First-principles data

Crystal; Symmetry; Theory; Result
Ti3Nb3Ga2; Pmm2; PET-MAD-S 1.6 (machine-learned potential); V/N 16.6 Å³ per atom
PtBi; Pm-3m; DFT-PBEsol; "density of states within about 0.2 eV of the Fermi energy 0.418 states/eV per atom; polycrystalline shear modulus in the Voigt-Reuss-Hill approximation 21.74 GPa; Young's modulus E in the Hill approximation 61.78 GPa; relative energy vs. the P63/mmc polymorph 231.4 meV/atom; polycrystalline Poisson's ratio ν (Hill average) 0.421; speed of sound (longitudinal, polycrystalline) 3.151 km/s"